Relaxed structures from a DFT study of these cases:
- an As dangling bond (backed by two Ga and one As) with added F near the interface of Al2O3 on As-terminated GaAs(001)
- an As dangling bond (backed by two Ga and one As) near the interface of Al2O3 on As-terminated GaAs(001)

They can include metastable forms and reference structures, such as a clean host or a free molecule. Learned potentials proposed many of the starting structures, and made any amorphous part.

A periodic cell (Al56As56FGa48H3O78, charge +2), relaxed in r2SCAN:
242
Lattice="11.3358 0 0 0 11.3358 0 -0.0883 -0.3394 31.3893" pbc="T T T"
As 3.481 3.671 0.238
As 10.12 4.003 0.203
As 1.075 6.609 0.297
As 0.789 0.343 0.381
H 11.26 5.263 0.388
As 7.481 7.333 0.359
As 10.149 10.046 0.586
As 4.731 10.118 0.695
Ga 5.407 3.008 1.417
As 6.056 0.68 1.502
Ga 8.48 5.411 1.554
Ga 11.269 2.427 1.683
Ga 2.629 5.38 1.739
Ga 11.248 8.098 1.799
Ga 5.807 8.2 1.884
Ga 2.653 10.869 1.861
Ga 8.458 10.953 2.23
As 7.027 3.965 3.018
As 4.197 6.757 3.099
As 1.369 3.822 3.187
As 9.859 6.655 3.21
As 4.22 0.912 3.259
As 9.903 1.182 3.324
As 1.357 9.42 3.288
As 7.11 9.433 3.519
Ga 5.631 5.356 4.527
Ga 8.379 2.549 4.622
Ga 11.286 5.228 4.617
Ga -0.007 10.96 4.647
Ga 2.856 2.559 4.65
Ga 2.816 8.046 4.666
Ga 8.569 8.003 4.787
Ga 5.613 10.875 4.802
As 1.456 1.039 6.013
As 4.281 3.941 6.031
As 1.38 6.64 6.043
As 7.039 1.071 6.056
As 9.836 3.891 6.06
As 7.035 6.65 6.089
As 4.172 9.469 6.131
As 9.939 9.545 6.087
Ga 11.308 2.444 7.425
Ga 5.64 2.488 7.475
Ga 2.81 5.282 7.487
Ga 8.455 5.273 7.526
Ga 0.01 8.102 7.473
Ga 5.641 8.093 7.51
Ga 2.798 10.952 7.511
Ga 8.484 10.968 7.466
As 9.911 1.036 8.871
As 4.234 1.06 8.875
As 1.38 3.849 8.865
As 7.047 3.86 8.918
As 4.219 6.697 8.909
As 9.895 6.715 8.877
As 1.392 9.514 8.899
As 7.066 9.546 8.873
Ga 8.485 2.445 10.304
Ga 2.806 2.457 10.305
Ga 5.645 5.302 10.321
Ga 11.296 5.277 10.287
Ga 2.813 8.124 10.33
Ga 8.48 8.124 10.297
Ga 11.297 10.921 10.296
Ga 5.67 10.991 10.289
As 1.395 0.998 11.671
As 7.095 1.038 11.737
As 4.224 3.903 11.705
As 9.847 3.903 11.712
As 1.385 6.673 11.707
As 7.083 6.704 11.724
As 9.867 9.53 11.726
As 4.251 9.577 11.681
Ga 11.269 2.414 13.013
Ga 5.697 2.537 13.096
Ga 11.258 8.059 13.101
Ga 5.683 8.18 13.074
Ga 2.852 10.981 13.125
Ga 2.802 5.288 13.161
Ga 8.445 5.294 13.228
Ga 8.491 10.945 13.199
As 1.355 3.751 14.424
As 1.401 9.464 14.422
As 9.932 1.065 14.532
As 4.261 1.171 14.464
As 4.284 6.791 14.489
As 9.904 6.695 14.638
As 7.021 9.535 14.598
As 7.032 3.87 14.671
Ga 0.168 11.003 15.841
Ga 11.226 5.02 15.9
Ga 2.833 8.166 15.917
Ga 5.651 11.125 15.896
Ga 2.804 2.488 15.97
Ga 5.479 5.293 16.014
Ga 8.538 2.427 16.068
Ga 8.476 8.159 16.072
As 1.915 6.055 16.995
As 9.823 9.869 17.099
As 3.706 10.191 17.146
As 1.862 0.611 17.372
As 3.692 4.332 17.426
As 7.084 0.977 17.504
As 10.128 3.574 17.489
As 7.032 6.672 17.493
H 6.03 2.078 17.722
H 1.429 6.294 18.41
Al 8.704 5.208 18.569
Al 10.051 9.859 19.436
Al 4.259 10.274 19.499
O 9.741 6.126 19.655
Al 6.398 7.408 19.718
O 10.912 8.341 19.958
O 5.079 8.745 20.01
O 5.336 0.303 20.076
O 8.195 4.344 20.127
O 8.424 10.156 20.085
O 2.741 1.996 20.242
O 2.25 7.514 20.206
O 2.591 10.333 20.162
Al 7.279 0.128 20.312
Al 1.495 0.583 20.416
O 5.486 3.261 20.4
O 5.138 6.271 20.44
Al 1.209 9.089 20.38
O 0.081 10.671 20.381
O 8.257 1.61 20.551
Al 4.457 1.806 20.566
O 0.273 1.974 20.596
O 0.364 4.648 20.587
Al 3.95 7.566 20.703
Al 7.251 3.082 20.803
O 2.852 4.704 20.772
Al 1.554 5.933 20.752
O 7.753 7.764 20.776
Al 1.548 3.288 20.904
Al 9.898 4.768 20.895
Al 9.6 7.43 20.891
Al 4.599 4.71 21.117
Al 9.997 1.67 21.275
Al 7.874 9.228 21.881
O 9.703 3.283 22.045
O 9.739 6.068 22.137
O 9.613 8.911 22.134
O 7.22 10.918 22.118
O 1.082 9.077 22.157
O 1.798 0.628 22.271
O 4.421 1.71 22.335
O 3.768 7.727 22.437
Al 10.944 10.118 22.393
O 10.163 0.403 22.481
O 1.329 6.391 22.473
O 7.016 2.926 22.58
O 1.51 3.467 22.846
O 4.847 4.542 22.836
O 4.161 10.255 22.94
Al 3.428 0.403 23.016
Al 2.074 7.927 23.019
O 6.683 8.523 23.168
Al 4.94 8.815 23.27
Al 5.46 2.625 23.442
Al 8.58 3.08 23.398
Al 1.376 1.828 23.533
Al 1.326 5.077 23.655
Al 7.516 0.241 23.753
Al 9.535 5.961 23.856
O 8.654 1.564 24.208
O 11.203 10.321 24.194
O 8.499 4.533 24.345
O 6.025 0.962 24.377
Al 10.064 0.423 24.504
O 2.764 1.168 24.482
O -0.019 1.844 24.546
O 8.776 7.412 24.451
Al 4.605 5.083 24.565
O 11.106 5.383 24.594
O 2.765 5.632 24.556
O 8.654 10.433 24.565
O 2.049 8.482 24.681
Al 6.733 7.689 24.828
O 4.98 3.356 24.945
O 4.921 8.26 24.945
O 6.284 5.955 25.008
Al 9.123 8.908 25.346
Al 0.772 9.524 25.424
Al 7.5 4.913 25.808
Al 3.482 9.048 25.815
Al 5.637 0.413 26.032
O 4.281 10.63 25.959
Al 2.881 0.574 26.164
Al 0.013 2.019 26.313
Al 2.729 6.087 26.337
O 7.579 8.521 26.263
O 10.712 8.776 26.333
O 10.368 0.543 26.437
Al 10.826 5.158 26.398
O 1.943 10.369 26.369
O 4.132 5.07 26.477
O 9 5.618 26.595
Al 4.728 3.422 26.715
O 4.453 1.563 26.844
O 1.714 1.89 26.805
O 10.647 3.501 26.919
O 1.121 5.672 26.92
O 6.969 0.197 27.034
O 6.564 3.88 26.968
O 3.161 7.717 26.972
Al 7.73 8.378 27.989
Al 10.371 0.319 28.198
Al 11.058 8.716 28.173
O 3.739 3.193 28.421
Al 8.843 5.642 28.37
Al 1.722 2.388 28.544
O 7.438 6.701 28.5
O 0.24 10.371 28.642
O 11.178 1.808 28.72
Al 6.824 3.619 28.727
O 10.549 5.526 28.667
O 1.016 7.652 28.713
O 9.354 8.669 28.701
Al 6.943 0.292 28.774
Al 4.434 1.445 28.754
Al 1.036 5.776 28.832
Al 2.966 7.75 28.769
O 8.837 0.011 28.922
Al 10.554 3.563 28.898
O 8.534 3.984 28.897
O 5.14 -0.152 29.047
O 2.647 0.942 29.099
O 6.208 2.03 29.079
O 1.056 3.931 29.097
O 2.873 5.935 29.071
O 6.934 9.409 29.159
O 4.823 7.752 29.315
O 3.015 9.469 29.343
O 5.66 4.878 29.415
Al 1.796 10.749 29.516
Al 3.887 4.552 29.582
Al 4.938 9.546 29.645
Al 6.113 6.583 29.739
Al 8.55 9.926 29.998
F 7.355 -0.148 30.705

A periodic cell (Al56As56FGa48H3O78), relaxed in r2SCAN:
242
Lattice="11.3358 0 0 0 11.3358 0 -0.0883 -0.3394 31.3893" pbc="T T T"
As 9.632 3.495 0.046
As 3.558 3.673 0.232
As 1.093 6.611 0.271
As 7.508 7.306 0.337
As 0.801 0.335 0.381
H 0.041 5.525 0.462
As 10.152 10.043 0.58
As 4.751 10.116 0.701
Ga 5.533 3.057 1.36
Ga 8.596 5.304 1.395
As 6.056 0.693 1.526
Ga 11.156 2.464 1.586
Ga 2.643 5.37 1.727
Ga 11.265 8.097 1.799
Ga 5.84 8.178 1.868
Ga 2.659 10.858 1.86
Ga 8.468 10.971 2.23
As 7.083 3.996 3.014
As 1.343 3.8 3.12
As 9.862 6.619 3.146
As 4.217 6.741 3.088
As 4.225 0.885 3.267
As 9.941 1.165 3.329
As 1.363 9.414 3.289
As 7.127 9.424 3.505
Ga 5.646 5.334 4.515
Ga 8.394 2.529 4.598
Ga 2.842 2.556 4.599
Ga 11.297 5.22 4.572
Ga 2.829 8.032 4.653
Ga 8.583 7.963 4.743
Ga -0.001 10.946 4.655
Ga 5.62 10.85 4.799
As 1.469 1.033 6.008
As 7.048 1.057 6.047
As 4.272 3.923 6.011
As 9.851 3.882 6.042
As 1.385 6.623 6.029
As 7.046 6.638 6.081
As 4.181 9.45 6.135
As 9.94 9.513 6.074
Ga -0.019 2.436 7.414
Ga 5.641 2.474 7.457
Ga 2.815 5.268 7.475
Ga 8.469 5.259 7.51
Ga 0.017 8.085 7.462
Ga 5.655 8.077 7.508
Ga 2.809 10.944 7.506
Ga 8.49 10.948 7.454
As 9.916 1.023 8.865
As 4.243 1.051 8.878
As 1.385 3.84 8.867
As 7.052 3.849 8.908
As 4.226 6.682 8.909
As 9.903 6.705 8.874
As 1.397 9.503 8.895
As 7.073 9.535 8.879
Ga 2.812 2.444 10.306
Ga 8.489 2.436 10.3
Ga 5.656 5.29 10.32
Ga 11.302 5.27 10.284
Ga 2.818 8.111 10.327
Ga 8.492 8.115 10.302
Ga 11.302 10.908 10.296
Ga 5.675 10.981 10.296
As 1.394 0.99 11.679
As 7.104 1.029 11.745
As 4.23 3.894 11.711
As 9.849 3.905 11.709
As 1.387 6.666 11.713
As 7.089 6.698 11.734
As 9.873 9.522 11.741
As 4.245 9.57 11.69
Ga 11.259 2.412 13.012
Ga 5.702 2.526 13.102
Ga 11.268 8.046 13.116
Ga 5.689 8.182 13.081
Ga 2.84 10.966 13.143
Ga 2.806 5.278 13.165
Ga 8.457 5.294 13.242
Ga 8.498 10.944 13.219
As 1.36 3.737 14.432
As 9.957 1.062 14.541
As 4.27 1.152 14.475
As 4.291 6.783 14.498
As 1.386 9.458 14.462
As 7.04 9.51 14.615
As 7.041 3.86 14.679
As 9.911 6.695 14.669
Ga 11.234 5.005 15.909
Ga 2.838 8.15 15.927
Ga 0.116 10.947 15.902
Ga 5.667 11.105 15.906
Ga 2.808 2.465 15.976
Ga 5.493 5.285 16.021
Ga 8.539 2.406 16.081
Ga 8.54 8.197 16.124
As 1.929 6.031 17.01
As 9.577 10.124 17.138
As 3.709 10.178 17.156
As 1.858 0.593 17.383
As 3.71 4.307 17.43
As 7.043 1.006 17.537
As 10.12 3.574 17.506
As 7.042 6.68 17.499
H 5.946 2.095 17.699
H 1.445 6.257 18.429
Al 8.699 5.212 18.581
Al 10.045 9.855 19.413
Al 4.253 10.276 19.505
O 9.742 6.126 19.669
Al 6.401 7.408 19.719
O 10.911 8.342 19.952
O 5.081 8.749 20.019
O 5.318 0.307 20.09
O 8.189 4.354 20.147
O 8.417 10.153 20.119
O 2.248 7.516 20.213
O 2.586 10.33 20.173
Al 7.274 0.142 20.296
O 2.736 2.004 20.253
Al 1.488 0.585 20.409
O 5.485 3.267 20.415
O 5.133 6.275 20.443
Al 1.202 9.091 20.385
O 0.074 10.669 20.394
O 8.258 1.62 20.56
Al 4.451 1.814 20.571
O 0.268 1.979 20.601
O 0.363 4.65 20.602
Al 3.949 7.572 20.706
Al 7.248 3.088 20.817
O 2.851 4.705 20.782
Al 1.555 5.934 20.76
O 7.754 7.763 20.781
Al 1.544 3.289 20.92
Al 9.896 4.773 20.909
Al 9.6 7.435 20.901
Al 4.598 4.717 21.128
Al 9.993 1.676 21.282
Al 7.879 9.252 21.862
O 9.703 3.289 22.057
O 9.614 8.916 22.139
O 7.212 10.939 22.121
O 9.743 6.074 22.151
O 1.076 9.073 22.16
O 1.79 0.636 22.273
O 4.416 1.72 22.342
O 3.767 7.736 22.439
Al 10.943 10.129 22.388
O 10.157 0.412 22.486
O 1.333 6.391 22.481
O 7.014 2.933 22.594
O 4.85 4.566 22.844
O 1.506 3.471 22.86
O 4.161 10.265 22.932
Al 3.42 0.409 23.015
Al 2.073 7.929 23.023
O 6.684 8.538 23.159
Al 4.942 8.827 23.266
Al 8.58 3.088 23.413
Al 1.37 1.83 23.547
Al 5.459 2.62 23.456
Al 1.323 5.083 23.674
Al 7.518 0.249 23.756
Al 9.54 5.966 23.875
O 8.653 1.571 24.217
O 11.21 10.335 24.189
O 6.028 0.971 24.387
O 8.498 4.541 24.356
O 8.771 7.423 24.446
Al 10.067 0.431 24.517
O 2.762 1.166 24.483
O -0.022 1.849 24.562
Al 4.602 5.093 24.576
O 11.107 5.391 24.61
O 2.76 5.641 24.572
O 8.657 10.441 24.564
O 2.05 8.496 24.679
Al 6.738 7.697 24.819
O 4.946 3.356 24.943
O 4.923 8.268 24.937
O 6.29 5.963 25.011
Al 9.122 8.915 25.345
Al 0.773 9.537 25.424
Al 7.506 4.927 25.827
Al 3.482 9.054 25.813
Al 5.636 0.419 26.044
O 4.284 10.634 25.953
Al 2.881 0.585 26.171
Al 0.001 2.029 26.342
O 7.574 8.54 26.251
O 10.712 8.785 26.323
O 10.367 0.537 26.438
Al 10.827 5.15 26.431
Al 2.729 6.084 26.366
O 1.946 10.378 26.366
O 4.144 5.082 26.476
O 9.009 5.651 26.593
Al 4.721 3.426 26.718
O 4.447 1.564 26.844
O 1.717 1.904 26.798
O 10.629 3.503 26.926
O 1.122 5.666 26.937
O 6.968 0.204 27.044
O 6.553 3.875 26.952
O 3.164 7.726 26.967
Al 7.723 8.394 27.979
Al 10.373 0.319 28.204
Al 11.056 8.719 28.17
O 3.735 3.204 28.408
Al 8.847 5.675 28.373
Al 1.704 2.394 28.544
O 7.422 6.718 28.47
O 0.241 10.371 28.635
O 11.197 1.804 28.695
Al 6.81 3.637 28.725
O 10.548 5.537 28.688
O 1.02 7.663 28.697
O 9.351 8.663 28.684
Al 6.941 0.308 28.789
Al 4.425 1.456 28.763
Al 2.963 7.761 28.766
O 8.837 0 28.916
O 8.496 4.036 28.86
Al 1.031 5.782 28.867
O 5.134 -0.142 29.047
Al 10.537 3.561 29.047
O 2.879 5.942 29.037
O 2.641 0.949 29.091
O 6.194 2.043 29.068
O 1.057 3.932 29.132
O 6.928 9.413 29.153
O 4.816 7.764 29.314
O 3.012 9.479 29.34
O 5.648 4.9 29.388
Al 1.789 10.755 29.532
Al 3.884 4.562 29.573
Al 6.115 6.597 29.731
Al 4.934 9.556 29.653
Al 8.541 9.926 30.004
F 7.337 -0.142 30.685

A periodic cell (Al56As56FGa48H3O78, charge -1, net moment 1 μB), relaxed in r2SCAN:
242
Lattice="11.3358 0 0 0 11.3358 0 -0.0883 -0.3394 31.3893" pbc="T T T"
As 0.807 0.351 0.341
As 3.553 3.513 0.279
As 1.089 6.533 0.28
As 7.486 7.246 0.338
H 0.014 5.465 0.446
As 10.224 9.982 0.513
As 4.771 10.092 0.76
As 6.345 0.506 1.312
Ga 8.493 5.212 1.37
Ga 11.095 2.456 1.588
Ga 2.616 5.237 1.721
Ga 5.253 2.667 1.794
Ga 11.283 8.003 1.835
Ga 5.817 8.103 1.876
Ga 2.658 10.95 1.876
Ga 8.483 10.858 2.147
As 7 3.921 3.023
As 9.755 6.604 3.137
As 4.16 6.684 3.081
As 1.229 3.794 3.166
As 4.001 1.107 3.325
As 9.869 1.114 3.297
As 1.341 9.441 3.265
As 7.057 9.429 3.503
Ga 5.58 5.278 4.519
Ga 8.344 2.521 4.584
Ga 11.201 5.244 4.573
Ga 2.788 8.03 4.628
Ga 2.604 2.499 4.717
Ga 8.479 7.955 4.749
Ga 11.258 10.931 4.652
Ga 5.529 10.981 4.669
As 6.982 1.067 6.036
As 4.152 3.897 6.016
As 1.325 6.637 6.02
As 1.287 1.005 6.121
As 9.785 3.877 6.052
As 6.955 6.617 6.09
As 4.138 9.515 6.061
As 9.862 9.494 6.072
Ga 5.56 2.478 7.443
Ga 8.413 10.947 7.439
Ga 11.193 2.442 7.479
Ga 2.749 5.279 7.472
Ga 8.393 5.252 7.509
Ga 5.577 8.114 7.465
Ga 11.291 8.086 7.457
Ga 2.741 10.933 7.503
As 4.178 1.047 8.878
As 9.806 1.019 8.903
As 6.975 3.847 8.912
As 1.318 3.851 8.879
As 4.159 6.713 8.894
As 9.84 6.701 8.873
As 1.334 9.499 8.904
As 7.004 9.536 8.875
Ga 8.4 2.443 10.323
Ga 2.755 2.453 10.301
Ga 5.591 5.314 10.303
Ga 11.242 5.279 10.292
Ga 2.757 8.117 10.335
Ga 8.434 8.12 10.293
Ga 11.24 10.916 10.296
Ga 5.615 10.986 10.295
As 1.34 0.999 11.681
As 4.178 3.91 11.707
As 9.788 3.91 11.717
As 1.334 6.671 11.726
As 7.034 6.707 11.733
As 9.818 9.525 11.744
As 4.192 9.575 11.698
As 7.032 1.031 11.768
Ga 11.211 2.423 13.014
Ga 5.644 2.546 13.11
Ga 11.222 8.06 13.122
Ga 5.645 8.194 13.087
Ga 2.792 10.98 13.143
Ga 2.762 5.287 13.172
Ga 8.406 5.307 13.243
Ga 8.451 10.952 13.224
As 1.318 3.745 14.438
As 9.917 1.071 14.547
As 4.22 1.167 14.485
As 4.255 6.792 14.51
As 1.347 9.47 14.469
As 7.001 9.517 14.627
As 6.997 3.873 14.688
As 9.866 6.705 14.671
Ga 11.198 5.021 15.91
Ga 2.805 8.167 15.934
Ga 0.084 10.96 15.909
Ga 5.634 11.124 15.907
Ga 2.765 2.48 15.99
Ga 5.462 5.3 16.04
Ga 8.506 2.424 16.084
Ga 8.512 8.208 16.134
As 1.888 6.055 17.017
As 9.56 10.127 17.154
As 3.687 10.192 17.168
As 1.829 0.602 17.399
As 3.667 4.329 17.441
As 7.022 1.017 17.538
As 10.101 3.582 17.509
As 7.042 6.68 17.52
H 5.926 2.106 17.708
H 1.401 6.286 18.433
Al 8.715 5.229 18.613
Al 10.064 9.861 19.423
Al 4.274 10.289 19.515
O 9.765 6.14 19.698
Al 6.428 7.424 19.741
O 10.938 8.352 19.956
O 5.103 8.762 20.022
O 5.339 0.32 20.097
O 8.437 10.165 20.123
O 2.76 2.021 20.248
O 8.211 4.379 20.177
O 2.276 7.519 20.221
O 2.606 10.342 20.176
Al 7.299 0.155 20.312
Al 1.509 0.603 20.408
O 5.513 3.283 20.419
Al 1.229 9.098 20.389
O 0.097 10.679 20.401
O 5.162 6.289 20.462
O 8.282 1.638 20.554
Al 4.474 1.832 20.573
O 0.291 1.998 20.604
O 0.39 4.667 20.621
Al 3.975 7.585 20.718
Al 7.276 3.102 20.832
O 2.883 4.717 20.803
Al 1.586 5.944 20.792
O 7.782 7.778 20.802
Al 1.571 3.303 20.939
Al 9.923 4.797 20.948
Al 9.631 7.451 20.931
Al 4.631 4.73 21.146
Al 10.014 1.701 21.286
Al 7.908 9.267 21.885
O 9.728 3.305 22.072
O 9.649 8.938 22.14
O 7.246 10.958 22.126
O 9.778 6.096 22.192
O 1.108 9.078 22.16
O 1.817 0.66 22.27
O 4.435 1.747 22.341
O 3.797 7.753 22.449
Al 10.982 10.153 22.381
O 10.176 0.43 22.478
O 1.366 6.402 22.509
O 7.052 2.945 22.602
O 1.541 3.489 22.874
O 4.902 4.567 22.856
O 4.198 10.283 22.899
Al 3.45 0.424 23.011
Al 2.105 7.945 23.038
O 6.713 8.568 23.174
Al 4.971 8.849 23.277
Al 8.61 3.112 23.44
Al 5.49 2.642 23.454
Al 1.4 1.846 23.559
Al 1.361 5.098 23.713
Al 7.56 0.262 23.762
Al 9.58 5.989 23.933
O 8.687 1.584 24.226
O -0.048 10.388 24.16
O 6.049 0.977 24.349
O 8.533 4.562 24.382
Al 10.112 0.447 24.5
O 2.79 1.167 24.482
O 8.781 7.456 24.458
O 8.711 10.447 24.545
O 0.004 1.88 24.564
Al 4.674 5.099 24.598
O 2.829 5.655 24.569
O 11.154 5.411 24.653
O 2.09 8.527 24.686
Al 6.775 7.727 24.847
O 4.953 8.286 24.945
O 5 3.357 24.956
O 6.339 5.99 25.025
Al 9.141 8.933 25.377
Al 0.812 9.584 25.416
Al 3.515 9.053 25.831
Al 7.572 4.984 25.881
O 4.305 10.64 25.931
Al 5.644 0.431 25.993
Al 2.907 0.598 26.178
O 7.594 8.601 26.287
O 10.763 8.812 26.285
O 10.432 0.499 26.396
Al 0.026 2.023 26.356
Al 2.801 6.071 26.36
O 1.978 10.393 26.393
O 4.214 5.082 26.485
Al 10.866 5.155 26.512
O 9.074 5.718 26.586
Al 4.796 3.431 26.743
O 4.48 1.564 26.828
O 1.75 1.919 26.784
O 7.016 0.211 26.938
O 10.614 3.48 26.93
O 1.228 5.587 26.928
O 6.616 3.903 26.954
O 3.217 7.712 26.976
Al 7.763 8.372 28.027
Al 10.459 0.219 28.145
Al 11.104 8.554 28.121
O 3.765 3.176 28.426
Al 8.971 5.996 28.39
O 7.288 6.707 28.38
Al 1.728 2.352 28.548
O 9.465 7.943 28.45
O 11.224 1.737 28.639
O 10.669 5.493 28.573
O 0.247 10.228 28.62
Al 6.979 0.364 28.656
Al 4.466 1.45 28.744
Al 6.9 3.721 28.729
O 1.114 7.585 28.683
O 8.923 -0.24 28.753
Al 3.013 7.72 28.781
O 6.253 2.084 28.939
O 8.553 4.266 28.872
Al 1.129 5.707 28.859
O 5.207 -0.163 29.006
O 2.674 0.888 29.04
Al 10.518 3.595 28.974
O 1.079 3.873 29.14
O 2.957 5.892 29.1
O 4.836 7.8 29.326
O 7.089 9.396 29.291
O 5.66 4.87 29.433
O 3.02 9.46 29.351
Al 1.784 10.715 29.509
Al 3.925 4.479 29.659
Al 6.104 6.585 29.708
Al 4.877 9.579 29.712
Al 8.461 10.162 30.2
F 7.436 0.269 30.457
As 9.533 3.128 31.383

A periodic cell (Al56As56FGa48H3O78), relaxed in r2SCAN:
242
Lattice="11.3358 0 0 0 11.3358 0 -0.0883 -0.3394 31.3893" pbc="T T T"
As 9.614 3.513 0.005
As 3.518 3.643 0.246
As 1.102 6.633 0.273
As 7.483 7.31 0.315
As 0.759 0.334 0.36
H 0.042 5.543 0.408
As 10.128 10.014 0.594
As 4.718 10.13 0.734
Ga 5.497 3.066 1.375
Ga 8.559 5.3 1.367
As 5.999 0.706 1.598
Ga 11.109 2.467 1.563
Ga 2.612 5.356 1.735
Ga 11.261 8.035 1.85
Ga 5.816 8.159 1.857
Ga 2.606 10.861 1.859
Ga 8.434 10.953 2.28
As 7.057 3.999 3.016
As 1.304 3.789 3.121
As 4.19 6.732 3.089
As 9.813 6.591 3.156
As 4.165 0.861 3.308
As 9.917 1.165 3.328
As 1.326 9.416 3.3
As 7.082 9.399 3.519
Ga 5.621 5.332 4.522
Ga 8.363 2.525 4.6
Ga 2.803 2.556 4.613
Ga 11.265 5.205 4.581
Ga 2.803 8.025 4.656
Ga 11.303 10.948 4.67
Ga 8.554 7.951 4.756
Ga 5.584 10.832 4.823
As 1.44 1.029 6.022
As 7.02 1.049 6.05
As 4.244 3.921 6.016
As 1.357 6.615 6.03
As 9.821 3.87 6.051
As 7.018 6.628 6.095
As 9.911 9.506 6.08
As 4.148 9.434 6.153
Ga 11.29 2.43 7.428
Ga 5.615 2.47 7.461
Ga 2.791 5.266 7.481
Ga 8.446 5.251 7.522
Ga -0.006 8.081 7.467
Ga 5.63 8.068 7.524
Ga 2.781 10.939 7.52
Ga 8.463 10.944 7.462
As 4.221 1.046 8.884
As 9.891 1.016 8.874
As 1.363 3.836 8.873
As 7.028 3.841 8.915
As 4.201 6.675 8.92
As 9.882 6.699 8.881
As 1.372 9.497 8.904
As 7.05 9.53 8.887
Ga 2.793 2.442 10.313
Ga 8.468 2.433 10.31
Ga 5.636 5.285 10.329
Ga 11.284 5.268 10.293
Ga 2.798 8.109 10.338
Ga 8.474 8.112 10.31
Ga 11.281 10.904 10.306
Ga 5.656 10.98 10.305
As 1.377 0.988 11.684
As 4.213 3.89 11.719
As 9.832 3.902 11.715
As 1.371 6.662 11.721
As 7.072 6.695 11.738
As 9.856 9.518 11.749
As 4.229 9.567 11.696
As 7.086 1.025 11.754
Ga 11.246 2.412 13.018
Ga 5.688 2.526 13.111
Ga 11.256 8.046 13.124
Ga 5.677 8.183 13.088
Ga 2.826 10.966 13.149
Ga 2.795 5.277 13.176
Ga 8.443 5.294 13.249
Ga 8.484 10.943 13.229
As 1.348 3.736 14.437
As 9.946 1.063 14.547
As 4.257 1.152 14.48
As 4.283 6.782 14.505
As 1.376 9.457 14.466
As 7.029 9.508 14.623
As 7.03 3.861 14.686
As 9.899 6.694 14.673
Ga 11.225 5.007 15.914
Ga 2.831 8.153 15.933
Ga 0.11 10.947 15.906
Ga 5.658 11.107 15.91
Ga 2.798 2.467 15.983
Ga 5.489 5.289 16.033
Ga 8.532 2.41 16.087
Ga 8.535 8.197 16.133
As 1.919 6.038 17.012
As 9.575 10.124 17.143
As 3.704 10.18 17.162
As 1.852 0.594 17.387
As 3.699 4.313 17.435
As 7.038 1.008 17.536
As 10.118 3.575 17.511
As 7.049 6.678 17.509
H 5.941 2.098 17.698
H 1.438 6.272 18.429
Al 8.714 5.22 18.601
Al 10.056 9.858 19.418
Al 4.264 10.282 19.511
O 9.758 6.133 19.688
Al 6.417 7.415 19.73
O 10.926 8.348 19.953
O 5.093 8.754 20.019
O 5.328 0.314 20.089
O 8.428 10.161 20.115
O 8.201 4.369 20.163
O 2.261 7.515 20.217
O 2.596 10.338 20.174
Al 7.288 0.151 20.296
O 2.747 2.012 20.252
Al 1.498 0.596 20.412
O 5.499 3.273 20.415
O 5.15 6.28 20.449
Al 1.216 9.094 20.386
O 0.086 10.676 20.398
O 8.271 1.632 20.548
Al 4.462 1.821 20.572
O 0.278 1.99 20.601
O 0.377 4.659 20.617
Al 3.963 7.575 20.707
Al 7.263 3.096 20.822
O 2.868 4.711 20.798
Al 1.571 5.939 20.783
O 7.772 7.771 20.788
Al 1.557 3.296 20.934
Al 9.91 4.788 20.935
Al 9.619 7.445 20.919
Al 4.617 4.722 21.135
Al 10 1.694 21.279
Al 7.895 9.264 21.867
O 9.713 3.299 22.067
O 9.634 8.933 22.137
O 7.226 10.952 22.114
O 9.761 6.087 22.178
O 1.092 9.079 22.159
O 1.799 0.651 22.274
O 4.424 1.732 22.343
O 3.784 7.746 22.438
Al 10.964 10.151 22.378
O 10.16 0.427 22.477
O 1.35 6.4 22.501
O 7.034 2.934 22.595
O 4.885 4.558 22.848
O 1.519 3.478 22.874
O 4.171 10.275 22.924
Al 3.431 0.42 23.016
Al 2.093 7.943 23.027
O 6.699 8.557 23.156
Al 4.959 8.84 23.262
Al 8.592 3.103 23.43
Al 5.475 2.633 23.451
Al 1.375 1.836 23.559
Al 7.535 0.258 23.747
Al 1.343 5.092 23.698
Al 9.558 5.975 23.911
O 8.663 1.579 24.222
O 11.259 10.385 24.165
O 6.036 0.965 24.369
O 8.515 4.55 24.379
O 8.764 7.44 24.443
Al 10.079 0.44 24.501
O 2.769 1.167 24.488
O 8.686 10.446 24.539
O -0.018 1.858 24.574
Al 4.654 5.095 24.583
O 11.131 5.399 24.637
O 2.809 5.65 24.559
O 2.079 8.529 24.678
Al 6.762 7.714 24.823
O 4.943 8.277 24.931
O 4.985 3.354 24.95
O 6.32 5.979 25.019
Al 9.128 8.925 25.343
Al 0.799 9.579 25.408
Al 3.511 9.045 25.81
Al 7.549 4.968 25.872
Al 5.641 0.417 26.019
O 4.287 10.634 25.952
Al 2.886 0.591 26.177
Al 2.78 6.074 26.343
O 7.577 8.599 26.254
O 10.742 8.809 26.268
O 10.359 0.515 26.435
Al -0.008 2.013 26.356
O 1.945 10.397 26.402
O 4.19 5.08 26.48
Al 10.839 5.151 26.48
O 9.05 5.709 26.582
Al 4.774 3.428 26.729
O 4.463 1.561 26.837
O 1.714 1.903 26.8
O 10.603 3.483 26.938
O 1.196 5.598 26.908
O 6.989 0.205 27.004
O 6.593 3.889 26.962
O 3.198 7.716 26.961
Al 7.737 8.377 27.986
Al 11.068 8.574 28.096
Al 10.367 0.267 28.194
O 3.766 3.189 28.415
Al 8.945 6.002 28.378
O 7.262 6.718 28.365
O 9.435 7.964 28.436
Al 1.671 2.353 28.552
O 10.641 5.506 28.582
O 0.16 10.255 28.635
Al 6.943 0.349 28.73
Al 4.436 1.466 28.744
O 11.185 1.762 28.679
Al 6.877 3.718 28.735
O 1.077 7.605 28.656
Al 1.098 5.723 28.811
Al 2.967 7.742 28.756
O 8.843 -0.065 28.939
O 8.529 4.273 28.879
O 5.155 -0.147 29.027
O 6.24 2.08 29.016
Al 10.492 3.616 28.968
O 2.632 0.916 29.079
O 1.066 3.894 29.138
O 2.921 5.919 29.058
O 7.079 9.426 29.225
O 4.797 7.821 29.329
O 2.962 9.478 29.34
O 5.643 4.894 29.434
Al 1.722 10.734 29.496
Al 3.899 4.526 29.594
Al 6.082 6.613 29.691
Al 4.806 9.599 29.694
Al 8.387 10.138 30.252
F 7.244 0.077 30.693
